First-principles data

Compound & Space group & System & Theory & Remark & Result \\
\hline
α-Al2O3 & - & point defect W_Al, net spin 2 μB at charge -1 and 1 μB at charge -2 & HISS & one charge is never the lowest (negative U); a lower state was found; such barriers missed their lab check, and real ones can be far lower & classical capture barrier from the configuration-coordinate curves (electron capture at charge -1) 0.20 eV \\
monoclinic HfO2 & P2_1/c & V_O-W_Hf complex, on the O site with 3 Hf neighbours at a mean 2.08 Å, net spin 2 μB at charge 0 and 3 μB at charge -1, in a metastable form at charge 0 & DD-r²SCAN & such barriers missed their lab check, and real ones can be far lower & classical capture barrier from the configuration-coordinate curves (electron capture at charge 0) 0.16 eV; Marcus capture barrier (electron capture at charge 0) 0.14 eV \\
4H-SiC & P63mc & As on Si's site next to a vacancy of Si, on the quasi-cubic site of Si and the quasi-cubic site of Si, net spin 2 μB at charge -1 and 1 μB at charge -2 & HISS & the spin is unsure; from an extrapolated curve; such barriers missed their lab check, and real ones can be far lower & classical capture barrier from the configuration-coordinate curves (electron capture at charge -1) 0.18 eV \\